Simulation summary

| Crystal | Case | Method | Remark | Largest change in C-C bond length on adsorption [Å] |
|---|---|---|---|---|
| tricarbonyl(2,3-dimethylbutadiene)ruthenium adsorbed on bare RuAl(110) | undissociated, 1.00 molecules/nm² | r2SCAN+rVV10 | at best metastable, as a reacted form is lower in r2SCAN+rVV10 | -0.024 |